r2SCAN+rVV10 gives C6H12Cl2HgN4O3 (P-1, no. 2) a Hg-site V_zz of -38.4 ×10²¹ V/m², an EFG asymmetry (Hg) of 0.48, a magnitude of the Hg quadrupole coupling constant of 359 MHz and a highest-frequency Hg NQR line of 186 MHz.

r2SCAN with spin–orbit coupling predicts that V2MnGa (Immm, no. 71) has an orbital moment μ_L of Mn for b-axis magnetisation of 0.011 Bohr magnetons and a Mn orbital moment for magnetization along the a axis of 0.011 Bohr magnetons.

r2SCAN predicts that LaCu2PuO2Se2 (P4mm) has a saturation magnetisation μ_0M_s of 0.41 T.

r2SCAN+rVV10 with HSE06 band edges gives a NbAs(001)/BaI2(100) stack (remark: this method failed a lab check: a barrier's change between two metals on one substrate) a φ_Bn of 1.42 eV.

r2SCAN predicts that the 193Ir Mössbauer spectrum of Mg3IrGa3 (C2/m) has an electric quadrupole splitting at the iridium nucleus of -2.78 mm/s, an Ir-site V_zz of -17.7 ×10²¹ V/m² and an EFG asymmetry (Ir) of 0.34.

r2SCAN with spin–orbit coupling gives LiTaO2 (P6_3/mmc, no. 194) an intrinsic carrier conc. (T = 900 K) of 1.2e+15 per cm³.

r2SCAN predicts that the 193Ir Mössbauer spectrum of YSc2Ir (Cmcm, no. 63) has an electric quadrupole splitting at the iridium nucleus of 3.78 mm/s, an Ir-site V_zz of 21.3 ×10²¹ V/m² and an EFG asymmetry (Ir) of 0.98.

r2SCAN with HSE06 band edges gives Ga_{Ge} in Al2GeO4F2 (Pnma, no. 62) (in the growth regime where the defect forms most readily) (remark: further charges may be stable) a midgap formation energy of 0.12 eV.

r2SCAN gives AgCuRuO4 (Imma) an elastic constant C55 of 13.2 GPa.

r2SCAN gives Ba2Sr4Ca3 (C2/m, no. 12) an intraband plasma frequency of 0.71 eV, a √⟨v_F²⟩ of 1.82 ×10⁵ m/s, a product of resistivity and mean free path of 208 ×10⁻¹⁶ Ω m², a minimum unscreened plasma frequency of 0.40 eV, a Drude plasma energy (maximum over directions) of 0.83 eV and a resistivity–mean free path product along the best axis of 157 ×10⁻¹⁶ Ω m².

r2SCAN with spin–orbit coupling gives CaV2O4 (R3m, no. 160) a MAE density of 0.033 MJ/m³ and a magnetocrystalline anisotropy energy of 0.0088 meV per magnetic atom.

r2SCAN with spin–orbit coupling gives NiPd6Ag2 (Fmmm, no. 69) a MAE density of 0.22 MJ/m³ and a magnetocrystalline anisotropy energy of 0.18 meV per magnetic atom.

r2SCAN predicts that Y2RuAuGa4 (Amm2, no. 38) has an EFG asymmetry (Ru) of 0.21, an Au-site V_zz of 19.6 ×10²¹ V/m² and an EFG asymmetry (Au) of 0.30.

r2SCAN with spin–orbit coupling predicts that TlSbP2S6 (P21) has an intrinsic S(900 K) along the σ_max axis of -207 uV/K, a Seebeck coeff. (intrinsic, 2nd most conductive direction, 900 K) of 285 uV/K and an intrinsic S at T = 900 K along the principal axis with the smallest σ of -51 uV/K.

HSE06 predicts that a nearest-neighbor Va_{O}–Va_{Al} pair in rhombohedral lanthanum aluminate (remark: a level of v_Al–v_O may be missing) has a binding energy E_b for E_F = E_v + E_g/2 (positive means attraction) of 1.89 eV and a binding energy E_b for n-type limit, E_F = E_c (positive means attraction) of 0.35 eV.

r2SCAN predicts that the 197Au Mössbauer spectrum of Sr2AuGa4Ge3 (P-4m2, no. 115) has an electric quadrupole splitting at the gold nucleus of -1.63 mm/s, an Au-site V_zz of -15.4 ×10²¹ V/m² and an EFG asymmetry (Au) of 0.00.